Simulation summary

Compound  Symmetry  Theory  Result
InIrF6  C2/m  r2SCAN shifted to the HSE06 gap + spin-orbit coupling  energy at which direct absorption first reaches 1 per micrometre 3.49 eV; calculated onset energy in excess of the band gap E_g 0.20 eV; energy at which direct absorption first reaches 10 per micrometre 4.58 eV; α_dir(589 nm) 0.00 per μm; limiting efficiency of a 0.5-micrometre-thick solar cell based on the direct absorption spectrum 1.4 %
Ag5Ga4Sn  C2/m  DFT (r2SCAN)  ε_2 at 3 eV excluding the intraband (Drude) term 7.1; ε_2 at 5 eV excluding the intraband (Drude) term 3.4
RaReH9  P6_3/mmc  hybrid DFT (HSE06)  calculated minimum vertical gap between the valence and conduction bands 5.31 eV; calculated band gap with SOC 5.03 eV; calculated direct gap E_g,dir with spin-orbit coupling included 5.03 eV
Rb2SeF6  P-3m1  DFT (r2SCAN)  energy spacing of the two uppermost valence bands 2.21 eV
BaCoP2O7  P-1  r2SCAN+U  number of 2p electrons per oxygen atom in filled states 5.1; centroid of the occupied O 2p PDOS (E_VBM = 0) -3.28 eV
Y3ReO7  C2221  r2SCAN shifted to the HSE06 gap  calculated onset energy in excess of the band gap E_g 0.18 eV; energy at which direct absorption first reaches 10 per micrometre 3.16 eV; α_dir(589 nm) 1.7 per μm; limiting efficiency of a 0.5-micrometre-thick solar cell based on the direct absorption spectrum 15.8 %
CrTa2Se2S4  R3m  hybrid DFT (HSE06)  calculated VBM–CBM gap 0.0 eV
Cs2Zn3RhF12  R-3m  DFT (r2SCAN)  average QTAIM charge of Cs 0.95 e; average QTAIM charge of Zn 1.55 e; average QTAIM charge of Rh 1.97 e; average QTAIM charge of F -0.71 e